Calculated properties

## Pd₃Se₈ (space group No. 4)
r2SCAN results
computed band gap Eg: 0.8 eV

## SrNd2Ga2O7 (space group P1)
r2SCAN results
remark: 4f levels left out
computed band gap Eg: 4.5 eV

## Bi8Mo7Se14S12 (space group P3), start: HSE06
G0W0@HSE06 with spin-orbit coupling results
computed band gap Eg: 0.4 eV

## Ni3Cd2Ga2 (space group I4/mmm)
r2SCAN results
computed band gap Eg: 0.0 eV